Simulation summary

Rb2CaSnCl5Br [Amm2] / GGA-PBE (remark: doubtful: it includes the strain energy of another functional's geometry) / energy of mixing from Rb2Ca2Cl5Br and Rb2Sn2Cl5Br in the Cmmm structure 10.69 meV/atom